Relaxed structures from a DFT study of the O vacancy at the threading edge (a-type) dislocation in ZnO (P63mc)

They can include metastable forms and reference structures, such as a clean host or a free molecule. Learned potentials proposed many of the starting structures, and made any amorphous part.

The defect in the perfect supercell (O335Zn336, charge -2), relaxed in r2SCAN:
671
Lattice="17.7938 -19.6126 0 21.0291 19.6126 0 0 0 10.4225" pbc="T T T"
Zn 17.794 -12.161 0.002
Zn 3.219 1.877 0.001
Zn 35.604 1.877 0.002
O 17.794 -17.712 1.909
O 16.204 -14.96 1.91
O 19.382 -14.96 1.909
O 22.626 -14.948 1.97
O 14.572 -12.156 1.972
O 17.794 -12.151 1.978
O 21.015 -12.157 1.971
O 11.332 -12.146 1.969
O 24.255 -12.147 1.968
O 22.637 -9.35 1.968
O 9.711 -9.342 1.968
O 12.95 -9.349 1.968
O 16.179 -9.347 1.97
O 19.408 -9.347 1.97
O 25.876 -9.344 1.967
O 8.09 -6.537 1.967
O 11.328 -6.543 1.968
O 14.56 -6.543 1.969
O 17.793 -6.543 1.969
O 21.026 -6.543 1.968
O 24.259 -6.544 1.967
O 27.497 -6.54 1.967
O 30.735 -6.536 1.966
O 6.469 -3.732 1.968
O 9.706 -3.737 1.968
O 12.941 -3.739 1.967
O 16.176 -3.739 1.967
O 19.411 -3.739 1.967
O 22.645 -3.739 1.967
O 25.88 -3.739 1.966
O 29.118 -3.736 1.967
O 32.355 -3.731 1.968
O 1.612 -0.915 1.971
O 4.849 -0.928 1.969
O 8.085 -0.933 1.968
O 11.321 -0.935 1.967
O 14.557 -0.935 1.966
O 17.793 -0.936 1.966
O 21.029 -0.936 1.966
O 24.265 -0.935 1.966
O 27.501 -0.934 1.967
O 30.738 -0.932 1.968
O 33.974 -0.928 1.97
O 37.212 -0.914 1.971
O 3.228 1.872 1.977
O 6.463 1.868 1.969
O 9.7 1.868 1.968
O 12.937 1.867 1.966
O 16.174 1.867 1.965
O 19.411 1.868 1.965
O 22.648 1.868 1.965
O 25.885 1.868 1.966
O 29.122 1.868 1.968
O 32.36 1.869 1.97
O 35.595 1.872 1.978
O 8.074 4.666 1.967
O 11.315 4.669 1.966
O 14.554 4.67 1.965
O 17.793 4.67 1.965
O 21.03 4.671 1.965
O 24.269 4.67 1.965
O 27.507 4.669 1.966
O 30.748 4.667 1.968
O 33.99 4.665 1.971
O 9.699 7.469 1.967
O 12.937 7.472 1.966
O 16.175 7.473 1.965
O 19.412 7.474 1.965
O 22.649 7.474 1.965
O 25.886 7.473 1.966
O 29.123 7.471 1.967
O 11.32 10.273 1.966
O 14.558 10.277 1.966
O 17.794 10.278 1.966
O 21.03 10.278 1.966
O 24.266 10.277 1.966
O 27.502 10.276 1.967
O 16.178 13.083 1.966
O 19.412 13.083 1.967
O 22.647 13.083 1.967
O 25.882 13.082 1.967
O 17.798 15.89 1.967
O 21.03 15.888 1.968
O 24.261 15.89 1.967
Zn 14.588 -15.867 2.588
Zn 17.793 -15.877 2.627
Zn 20.998 -15.867 2.587
Zn 12.947 -13.079 2.598
Zn 16.182 -13.107 2.588
Zn 19.405 -13.108 2.588
Zn 22.64 -13.08 2.598
Zn 11.327 -10.277 2.595
Zn 14.564 -10.287 2.596
Zn 17.793 -10.283 2.601
Zn 21.022 -10.288 2.595
Zn 24.259 -10.278 2.594
Zn 27.497 -10.275 2.593
Zn 9.707 -7.473 2.594
Zn 12.944 -7.48 2.595
Zn 16.177 -7.478 2.597
Zn 19.41 -7.478 2.596
Zn 22.643 -7.481 2.594
Zn 25.88 -7.475 2.593
Zn 29.117 -7.472 2.593
Zn 4.848 -4.663 2.594
Zn 8.087 -4.669 2.594
Zn 11.323 -4.674 2.594
Zn 14.558 -4.673 2.595
Zn 17.793 -4.673 2.595
Zn 21.028 -4.674 2.594
Zn 24.263 -4.675 2.593
Zn 27.5 -4.671 2.593
Zn 30.737 -4.668 2.594
Zn 3.227 -1.855 2.595
Zn 6.467 -1.865 2.596
Zn 9.704 -1.869 2.594
Zn 12.94 -1.869 2.594
Zn 16.175 -1.87 2.593
Zn 19.411 -1.87 2.593
Zn 22.647 -1.87 2.593
Zn 25.883 -1.87 2.593
Zn 29.119 -1.867 2.594
Zn 32.357 -1.864 2.596
Zn 35.596 -1.855 2.595
Zn 4.845 0.938 2.6
Zn 8.083 0.935 2.595
Zn 11.32 0.934 2.594
Zn 14.556 0.934 2.592
Zn 17.793 0.934 2.592
Zn 21.03 0.934 2.592
Zn 24.266 0.934 2.592
Zn 27.503 0.934 2.594
Zn 30.74 0.936 2.596
Zn 33.977 0.939 2.6
Zn 1.594 0.955 2.588
Zn 37.229 0.955 2.588
Zn 6.455 3.736 2.595
Zn 9.697 3.736 2.593
Zn 12.936 3.737 2.592
Zn 16.174 3.737 2.591
Zn 19.412 3.737 2.591
Zn 22.649 3.737 2.592
Zn 25.887 3.737 2.592
Zn 29.126 3.737 2.594
Zn 32.367 3.737 2.595
Zn 8.082 6.535 2.594
Zn 11.32 6.537 2.593
Zn 14.557 6.538 2.592
Zn 17.794 6.539 2.591
Zn 21.03 6.539 2.592
Zn 24.267 6.539 2.592
Zn 27.503 6.538 2.593
Zn 30.74 6.536 2.594
Zn 12.941 9.341 2.592
Zn 16.176 9.342 2.592
Zn 19.412 9.342 2.592
Zn 22.648 9.342 2.592
Zn 25.883 9.341 2.593
Zn 29.119 9.339 2.594
Zn 14.561 12.145 2.593
Zn 17.795 12.145 2.593
Zn 21.03 12.146 2.593
Zn 24.264 12.145 2.593
Zn 27.498 12.144 2.593
Zn 19.413 14.95 2.594
Zn 22.646 14.95 2.594
Zn 16.182 14.95 2.594
Zn 21.029 17.753 2.598
O 14.584 -15.868 4.573
O 17.793 -15.877 4.582
O 21.003 -15.868 4.572
O 12.947 -13.079 4.577
O 16.181 -13.101 4.573
O 19.406 -13.102 4.573
O 22.64 -13.079 4.576
O 11.327 -10.276 4.574
O 14.564 -10.285 4.576
O 17.793 -10.284 4.579
O 21.023 -10.286 4.575
O 24.259 -10.278 4.573
O 27.497 -10.275 4.572
O 9.707 -7.473 4.573
O 12.943 -7.479 4.574
O 16.177 -7.479 4.576
O 19.41 -7.479 4.575
O 22.643 -7.48 4.574
O 25.88 -7.474 4.573
O 29.117 -7.471 4.572
O 4.849 -4.663 4.574
O 8.086 -4.668 4.574
O 11.323 -4.673 4.573
O 14.558 -4.674 4.574
O 17.793 -4.674 4.574
O 21.028 -4.675 4.573
O 24.263 -4.675 4.573
O 27.5 -4.67 4.572
O 30.737 -4.667 4.573
O 3.228 -1.857 4.575
O 6.465 -1.864 4.575
O 9.703 -1.868 4.573
O 12.939 -1.87 4.573
O 16.175 -1.87 4.572
O 19.411 -1.87 4.572
O 22.647 -1.87 4.572
O 25.883 -1.87 4.572
O 29.12 -1.867 4.573
O 32.358 -1.863 4.575
O 35.595 -1.857 4.575
O 4.844 0.939 4.578
O 8.082 0.935 4.574
O 11.319 0.934 4.573
O 14.556 0.934 4.572
O 17.793 0.933 4.571
O 21.03 0.933 4.571
O 24.267 0.934 4.572
O 27.504 0.934 4.573
O 30.741 0.936 4.575
O 33.979 0.94 4.579
O 1.597 0.952 4.572
O 37.225 0.952 4.573
O 6.457 3.736 4.574
O 9.697 3.737 4.573
O 12.936 3.737 4.571
O 16.174 3.737 4.571
O 19.412 3.737 4.57
O 22.649 3.737 4.571
O 25.887 3.737 4.572
O 29.126 3.737 4.573
O 32.365 3.737 4.575
O 8.082 6.535 4.573
O 11.32 6.538 4.572
O 14.557 6.539 4.571
O 17.793 6.539 4.57
O 21.03 6.54 4.571
O 24.267 6.539 4.571
O 27.503 6.538 4.572
O 30.74 6.536 4.574
O 12.94 9.341 4.571
O 16.176 9.342 4.571
O 19.412 9.343 4.571
O 22.648 9.342 4.571
O 25.884 9.341 4.572
O 29.119 9.34 4.573
O 14.561 12.145 4.572
O 17.795 12.146 4.572
O 21.03 12.146 4.572
O 24.264 12.146 4.572
O 27.499 12.144 4.573
O 22.646 14.95 4.573
O 16.181 14.95 4.573
O 19.413 14.95 4.573
O 21.029 17.753 4.576
Zn 22.631 -14.948 5.199
Zn 14.57 -12.153 5.201
Zn 17.794 -12.153 5.197
Zn 21.017 -12.153 5.2
Zn 11.328 -12.144 5.202
Zn 24.259 -12.145 5.201
Zn 9.709 -9.341 5.2
Zn 12.947 -9.347 5.202
Zn 16.177 -9.345 5.205
Zn 19.41 -9.345 5.204
Zn 22.64 -9.347 5.202
Zn 25.878 -9.342 5.199
Zn 8.089 -6.537 5.2
Zn 11.326 -6.541 5.201
Zn 14.559 -6.541 5.201
Zn 17.794 -6.541 5.202
Zn 21.028 -6.542 5.201
Zn 24.261 -6.542 5.2
Zn 27.498 -6.539 5.199
Zn 30.735 -6.536 5.199
Zn 6.47 -3.734 5.201
Zn 9.706 -3.737 5.2
Zn 12.941 -3.737 5.2
Zn 16.176 -3.738 5.2
Zn 19.411 -3.738 5.2
Zn 22.646 -3.738 5.199
Zn 25.881 -3.738 5.199
Zn 29.117 -3.736 5.2
Zn 32.354 -3.733 5.2
Zn 1.614 -0.918 5.2
Zn 4.85 -0.931 5.203
Zn 8.086 -0.933 5.201
Zn 11.322 -0.934 5.2
Zn 14.558 -0.934 5.199
Zn 17.793 -0.935 5.199
Zn 21.029 -0.935 5.198
Zn 24.265 -0.935 5.199
Zn 27.5 -0.934 5.199
Zn 30.737 -0.933 5.201
Zn 33.974 -0.93 5.204
Zn 37.209 -0.918 5.2
Zn 3.225 1.873 5.196
Zn 6.466 1.869 5.203
Zn 9.702 1.868 5.2
Zn 12.939 1.868 5.199
Zn 16.175 1.868 5.198
Zn 19.411 1.868 5.197
Zn 22.648 1.868 5.198
Zn 25.884 1.868 5.199
Zn 29.12 1.868 5.2
Zn 32.357 1.87 5.204
Zn 35.597 1.874 5.197
Zn 8.078 4.668 5.201
Zn 11.318 4.669 5.199
Zn 14.556 4.67 5.198
Zn 17.793 4.671 5.197
Zn 21.03 4.671 5.197
Zn 24.267 4.67 5.198
Zn 27.505 4.67 5.199
Zn 30.744 4.669 5.202
Zn 33.985 4.665 5.2
Zn 9.701 7.47 5.199
Zn 12.939 7.472 5.198
Zn 16.175 7.473 5.197
Zn 19.412 7.473 5.197
Zn 22.648 7.473 5.197
Zn 25.885 7.473 5.198
Zn 29.121 7.471 5.199
Zn 11.321 10.273 5.199
Zn 14.558 10.276 5.198
Zn 17.794 10.276 5.198
Zn 21.03 10.277 5.198
Zn 24.266 10.276 5.198
Zn 27.501 10.275 5.199
Zn 16.177 13.081 5.199
Zn 19.412 13.08 5.199
Zn 22.647 13.08 5.199
Zn 25.882 13.08 5.2
Zn 17.797 15.886 5.202
Zn 21.029 15.884 5.201
Zn 24.262 15.886 5.202
Zn 17.794 -17.724 5.254
Zn 16.194 -14.954 5.254
Zn 19.393 -14.954 5.253
O 17.794 -17.687 7.232
O 16.226 -14.972 7.233
O 19.361 -14.973 7.231
O 22.623 -14.95 7.181
O 14.576 -12.158 7.182
O 21.011 -12.159 7.181
O 11.334 -12.147 7.181
O 17.794 -12.149 7.178
O 24.253 -12.148 7.18
O 12.95 -9.35 7.182
O 22.637 -9.351 7.182
O 9.711 -9.342 7.179
O 16.177 -9.347 7.183
O 19.41 -9.348 7.183
O 25.876 -9.344 7.178
O 8.09 -6.537 7.179
O 11.328 -6.543 7.18
O 14.56 -6.543 7.18
O 17.793 -6.543 7.181
O 21.027 -6.544 7.18
O 24.259 -6.544 7.179
O 27.497 -6.54 7.178
O 30.735 -6.536 7.178
O 6.469 -3.733 7.18
O 9.706 -3.737 7.179
O 12.941 -3.739 7.179
O 16.176 -3.739 7.179
O 19.411 -3.74 7.179
O 22.646 -3.739 7.178
O 25.88 -3.739 7.178
O 29.118 -3.736 7.179
O 32.355 -3.732 7.18
O 1.612 -0.911 7.181
O 4.848 -0.93 7.182
O 8.085 -0.933 7.18
O 11.321 -0.935 7.179
O 14.557 -0.935 7.178
O 17.793 -0.936 7.178
O 21.029 -0.936 7.177
O 24.265 -0.935 7.178
O 27.501 -0.934 7.179
O 30.738 -0.932 7.18
O 33.975 -0.929 7.183
O 37.211 -0.91 7.181
O 3.229 1.871 7.177
O 6.464 1.869 7.182
O 9.7 1.868 7.179
O 12.937 1.868 7.178
O 16.174 1.868 7.177
O 19.411 1.868 7.177
O 22.648 1.868 7.177
O 25.885 1.868 7.178
O 29.122 1.869 7.179
O 32.359 1.871 7.183
O 35.594 1.871 7.177
O 8.073 4.666 7.181
O 11.315 4.669 7.178
O 14.554 4.67 7.177
O 17.793 4.671 7.176
O 21.03 4.671 7.176
O 24.269 4.67 7.177
O 27.508 4.669 7.179
O 30.749 4.668 7.181
O 33.993 4.663 7.182
O 9.698 7.469 7.178
O 12.937 7.472 7.177
O 16.175 7.474 7.177
O 19.412 7.474 7.176
O 22.649 7.474 7.177
O 25.886 7.473 7.178
O 29.124 7.471 7.179
O 11.32 10.272 7.178
O 14.558 10.277 7.177
O 17.794 10.278 7.177
O 21.03 10.278 7.177
O 24.266 10.278 7.178
O 27.502 10.276 7.178
O 16.178 13.083 7.179
O 19.413 13.083 7.178
O 22.647 13.083 7.178
O 25.881 13.082 7.179
O 17.799 15.891 7.181
O 21.03 15.889 7.18
O 24.261 15.89 7.181
Zn 14.574 -15.881 7.82
Zn 21.013 -15.881 7.819
Zn 12.949 -13.08 7.808
Zn 16.187 -13.087 7.82
Zn 19.4 -13.088 7.82
Zn 22.638 -13.081 7.807
Zn 11.327 -10.277 7.808
Zn 14.564 -10.288 7.812
Zn 17.793 -10.282 7.808
Zn 21.023 -10.289 7.811
Zn 24.26 -10.279 7.807
Zn 27.497 -10.275 7.805
Zn 9.707 -7.473 7.806
Zn 12.944 -7.48 7.808
Zn 16.176 -7.477 7.808
Zn 19.411 -7.478 7.808
Zn 22.643 -7.481 7.807
Zn 25.88 -7.475 7.805
Zn 29.117 -7.472 7.805
Zn 4.848 -4.663 7.807
Zn 8.087 -4.669 7.806
Zn 11.323 -4.674 7.806
Zn 14.558 -4.673 7.806
Zn 17.793 -4.673 7.806
Zn 21.029 -4.674 7.806
Zn 24.263 -4.675 7.805
Zn 27.5 -4.671 7.805
Zn 30.737 -4.668 7.806
Zn 3.226 -1.856 7.811
Zn 6.467 -1.866 7.807
Zn 9.704 -1.869 7.806
Zn 12.94 -1.869 7.805
Zn 16.175 -1.87 7.805
Zn 19.411 -1.87 7.804
Zn 22.647 -1.87 7.804
Zn 25.883 -1.87 7.805
Zn 29.119 -1.867 7.806
Zn 32.356 -1.865 7.808
Zn 35.597 -1.855 7.811
Zn 1.613 0.949 7.82
Zn 4.846 0.937 7.807
Zn 8.084 0.935 7.807
Zn 11.32 0.934 7.805
Zn 14.556 0.934 7.804
Zn 17.793 0.934 7.803
Zn 21.03 0.934 7.803
Zn 24.266 0.934 7.804
Zn 27.503 0.934 7.805
Zn 30.739 0.936 7.807
Zn 33.976 0.938 7.807
Zn 37.21 0.95 7.82
Zn 6.455 3.737 7.81
Zn 9.697 3.736 7.806
Zn 12.936 3.737 7.804
Zn 16.174 3.737 7.803
Zn 19.412 3.737 7.803
Zn 22.649 3.737 7.803
Zn 25.887 3.737 7.804
Zn 29.126 3.737 7.807
Zn 32.367 3.738 7.811
Zn 8.082 6.536 7.807
Zn 11.32 6.538 7.804
Zn 14.557 6.538 7.803
Zn 17.794 6.539 7.803
Zn 21.03 6.539 7.803
Zn 24.267 6.539 7.804
Zn 27.503 6.538 7.805
Zn 30.74 6.537 7.807
Zn 12.941 9.341 7.804
Zn 16.176 9.342 7.804
Zn 19.412 9.342 7.804
Zn 22.648 9.342 7.804
Zn 25.883 9.341 7.805
Zn 29.119 9.34 7.806
Zn 14.561 12.145 7.805
Zn 17.795 12.145 7.805
Zn 21.03 12.145 7.805
Zn 24.264 12.145 7.805
Zn 27.498 12.144 7.806
Zn 19.413 14.95 7.807
Zn 22.645 14.949 7.807
Zn 16.181 14.95 7.807
Zn 21.029 17.755 7.807
Zn 17.793 -15.877 8.059
O 14.639 -15.865 9.799
O 20.948 -15.866 9.798
O 16.206 -13.151 9.799
O 19.381 -13.152 9.799
O 12.958 -13.085 9.785
O 22.629 -13.086 9.784
O 11.331 -10.281 9.786
O 14.573 -10.311 9.791
O 17.793 -10.3 9.788
O 21.014 -10.312 9.79
O 24.256 -10.282 9.785
O 27.494 -10.276 9.784
O 9.707 -7.474 9.785
O 12.946 -7.488 9.787
O 16.177 -7.486 9.787
O 19.409 -7.487 9.787
O 22.64 -7.489 9.786
O 25.878 -7.476 9.784
O 29.117 -7.471 9.784
O 4.843 -4.655 9.786
O 8.084 -4.667 9.785
O 11.323 -4.676 9.785
O 14.558 -4.677 9.785
O 17.793 -4.678 9.785
O 21.028 -4.678 9.785
O 24.262 -4.678 9.784
O 27.5 -4.671 9.784
O 30.74 -4.665 9.784
O 6.46 -1.86 9.786
O 9.7 -1.868 9.785
O 12.938 -1.871 9.784
O 16.175 -1.871 9.784
O 19.411 -1.872 9.783
O 22.647 -1.871 9.783
O 25.884 -1.87 9.784
O 29.123 -1.865 9.785
O 32.364 -1.859 9.787
O 3.21 -1.836 9.79
O 35.613 -1.836 9.79
O 4.831 0.946 9.787
O 8.075 0.938 9.786
O 11.316 0.935 9.784
O 14.555 0.933 9.783
O 17.793 0.933 9.783
O 21.03 0.933 9.782
O 24.268 0.934 9.783
O 27.506 0.935 9.784
O 30.748 0.939 9.787
O 33.992 0.947 9.787
O 1.567 0.998 9.798
O 37.256 0.998 9.799
O 6.43 3.741 9.79
O 9.687 3.738 9.785
O 12.932 3.737 9.783
O 16.173 3.737 9.782
O 19.412 3.737 9.782
O 22.65 3.737 9.782
O 25.891 3.737 9.784
O 29.135 3.738 9.786
O 32.392 3.742 9.79
O 8.076 6.534 9.785
O 11.317 6.538 9.783
O 14.556 6.539 9.782
O 17.793 6.54 9.782
O 21.03 6.54 9.782
O 24.268 6.539 9.783
O 27.506 6.538 9.784
O 30.746 6.536 9.786
O 12.94 9.342 9.783
O 16.176 9.343 9.783
O 19.412 9.344 9.783
O 22.648 9.344 9.783
O 25.884 9.342 9.783
O 29.121 9.34 9.785
O 14.563 12.148 9.784
O 17.796 12.149 9.784
O 21.03 12.149 9.784
O 24.264 12.148 9.784
O 27.497 12.147 9.785
O 16.187 14.958 9.786
O 19.415 14.956 9.785
O 22.644 14.956 9.785
O 21.029 17.765 9.784
Zn 17.794 -17.512 10.345
Zn 16.377 -15.059 10.345
Zn 19.21 -15.06 10.345
Zn 22.589 -14.95 10.415
Zn 14.593 -12.187 10.416
Zn 20.994 -12.188 10.416
Zn 24.248 -12.151 10.411
Zn 11.339 -12.15 10.412
Zn 12.957 -9.359 10.412
Zn 16.179 -9.353 10.415
Zn 19.408 -9.354 10.415
Zn 22.63 -9.36 10.411
Zn 9.713 -9.343 10.411
Zn 25.874 -9.345 10.411
Zn 8.09 -6.537 10.411
Zn 11.329 -6.546 10.411
Zn 14.561 -6.545 10.413
Zn 17.793 -6.545 10.413
Zn 21.026 -6.545 10.413
Zn 24.257 -6.547 10.41
Zn 27.496 -6.54 10.41
Zn 30.735 -6.535 10.41
Zn 6.468 -3.731 10.412
Zn 9.706 -3.738 10.411
Zn 12.941 -3.739 10.411
Zn 16.176 -3.739 10.411
Zn 19.411 -3.74 10.411
Zn 22.645 -3.74 10.411
Zn 25.88 -3.739 10.41
Zn 29.118 -3.735 10.411
Zn 32.356 -3.73 10.412
Zn 1.595 -0.881 10.416
Zn 4.844 -0.925 10.414
Zn 8.084 -0.932 10.412
Zn 11.321 -0.934 10.411
Zn 14.557 -0.935 10.41
Zn 17.793 -0.935 10.41
Zn 21.029 -0.935 10.41
Zn 24.265 -0.935 10.41
Zn 27.501 -0.934 10.411
Zn 30.74 -0.931 10.412
Zn 33.98 -0.924 10.414
Zn 37.228 -0.881 10.416
Zn 6.458 1.871 10.414
Zn 9.698 1.869 10.412
Zn 12.937 1.868 10.41
Zn 16.174 1.868 10.409
Zn 19.411 1.868 10.409
Zn 22.648 1.868 10.409
Zn 25.886 1.868 10.41
Zn 29.124 1.869 10.412
Zn 32.365 1.872 10.414
Zn 8.062 4.665 10.41
Zn 11.312 4.669 10.409
Zn 14.553 4.67 10.409
Zn 17.792 4.671 10.408
Zn 21.031 4.671 10.408
Zn 24.27 4.67 10.409
Zn 27.511 4.669 10.41
Zn 30.76 4.666 10.411
Zn 34.027 4.663 10.416
Zn 9.697 7.468 10.41
Zn 12.937 7.472 10.409
Zn 16.174 7.474 10.408
Zn 19.412 7.474 10.408
Zn 22.649 7.474 10.409
Zn 25.887 7.473 10.409
Zn 29.126 7.47 10.411
Zn 11.32 10.272 10.41
Zn 14.558 10.278 10.409
Zn 17.794 10.278 10.409
Zn 21.03 10.279 10.409
Zn 24.266 10.278 10.41
Zn 27.502 10.276 10.41
Zn 16.18 13.086 10.41
Zn 19.413 13.085 10.41
Zn 22.647 13.085 10.41
Zn 25.88 13.085 10.41
Zn 17.803 15.902 10.411
Zn 21.03 15.896 10.412
Zn 24.256 15.901 10.411
